According to r2SCAN+U, WTiMnO$_{6}$ (space group P$\bar{3}$1c) has a mean spins with what they induce (Mn) of 5 μB.
At the r2SCAN+rVV10 level, CrCs$_{2}$S$_{3}$ (space group Cmce) shows a mean spins with what they induce (Cr) of 2 μB.
At the r2SCAN level, IrLaCaO$_{6}$ (space group P$\bar{3}$1c) shows a mean spins with what they induce (Ir) of 1.97 μB.
According to r2SCAN, Co$_{3}$MnTi$_{2}$ (space group P6$_{3}$/mmc) has a mean spins with what they induce (Mn) of 1.71 μB and a mean spins with what they induce (Co) of 0.82 μB.